{"compound": "Mo (100)/Na3OCl (100) contact", "method": "r²SCAN+rVV10 with HSE06 band edges", "remark": "this method failed a lab check: a barrier's change between two metals on one substrate", "electron Schottky barrier [eV]": -0.0221, "hole Schottky barrier [eV]": 3.68}
{"compound": "FePt (001)/ZnGa2Se4 (001) contact, lattice match 3", "method": "r²SCAN+rVV10 with HSE06 band edges", "remark": "this method failed a lab check: a barrier's change between two metals on one substrate", "electron Schottky barrier [eV]": 1.10, "hole Schottky barrier [eV]": 1.32}
{"compound": "monolayer ZrS3 on Sn(101)", "method": "r²SCAN+rVV10 with HSE06 band edges", "remark": "this method failed a lab check: a barrier's change between two contacts, against spectra", "electron Schottky barrier [eV]": 0.122, "hole Schottky barrier [eV]": 1.90}
{"compound": "Al (110)/BeTe (110) contact", "method": "r²SCAN+rVV10 with HSE06 band edges", "remark": "this method failed a lab check: a barrier's change between two metals on one substrate", "electron Schottky barrier [eV]": 1.45, "hole Schottky barrier [eV]": 0.930}
{"compound": "YZn (111)/SrCaSn (001) contact", "method": "r²SCAN+rVV10 with HSE06 band edges", "remark": "this method failed a lab check: a barrier's change between two metals on one substrate", "electron Schottky barrier [eV]": 0.403, "hole Schottky barrier [eV]": 0.216}
{"compound": "CoSi2/SiGe (110) interface", "method": "r²SCAN with HSE06 band edges", "electron Schottky barrier [eV]": 0.724, "hole Schottky barrier [eV]": 0.310}
{"compound": "ZrAl3 (001)/BeSe (110) contact", "method": "r²SCAN+rVV10 with HSE06 band edges", "remark": "this method failed a lab check: a barrier's change between two metals on one substrate", "electron Schottky barrier [eV]": 1.32, "hole Schottky barrier [eV]": 2.02}
{"compound": "Er (0001)/WS2 (0001) contact", "method": "r²SCAN+rVV10 with HSE06 band edges", "remark": "this method failed a lab check: a barrier's change between two metals on one substrate; 4f levels left out", "electron Schottky barrier [eV]": 0.548, "hole Schottky barrier [eV]": 0.956}
{"compound": "Al0.7Sn0.3ON0.43/GaN insulator-semiconductor interface", "method": "r²SCAN with hybrid band edges", "remark": "a learned potential made the glass; this method failed a lab check: barrier for electrons", "CBO (insulator relative to the semiconductor) [eV]": 0.173}
{"compound": "Pd2Si (10-10)/AlAs (110) contact", "method": "r²SCAN+rVV10 with HSE06 band edges", "remark": "this method failed a lab check: a barrier's change between two metals on one substrate", "electron Schottky barrier [eV]": 1.02, "hole Schottky barrier [eV]": 0.958}
{"compound": "Nb3Ge (100)/TeO2 (100) contact", "method": "r²SCAN+rVV10 with HSE06 band edges", "remark": "this method failed a lab check: a barrier's change between two metals on one substrate", "electron Schottky barrier [eV]": 1.11, "hole Schottky barrier [eV]": 3.02}
{"compound": "monolayer PdSe2 on NiAl(110)", "method": "r²SCAN+rVV10 with HSE06 band edges", "remark": "the sheet didn't stay whole; this method failed a lab check: a barrier's change between two contacts, against spectra", "electron Schottky barrier [eV]": 1.00, "hole Schottky barrier [eV]": 1.24}
{"compound": "Ho0.7Si0.3O1.41N0.16/4H-SiC insulator-semiconductor interface", "method": "r²SCAN with hybrid band edges", "remark": "a learned potential made the glass; this method failed a lab check: barrier for electrons; 4f levels left out", "CBO (insulator relative to the semiconductor) [eV]": 0.978}
{"compound": "ScAs (100)/BaSiO3 (001) contact", "method": "r²SCAN+rVV10 with HSE06 band edges", "remark": "this method failed a lab check: a barrier's change between two metals on one substrate", "electron Schottky barrier [eV]": 1.69, "hole Schottky barrier [eV]": 4.77}
{"compound": "TiN (100)/ScAuSn (100) contact", "method": "r²SCAN+rVV10 with HSE06 band edges", "remark": "this method failed a lab check: a barrier's change between two metals on one substrate", "electron Schottky barrier [eV]": 0.322, "hole Schottky barrier [eV]": -0.167}
{"compound": "V6Si5 (010)/SrO (100) contact", "method": "r²SCAN+rVV10 with HSE06 band edges", "remark": "this method failed a lab check: a barrier's change between two metals on one substrate", "electron Schottky barrier [eV]": 0.934, "hole Schottky barrier [eV]": 3.84}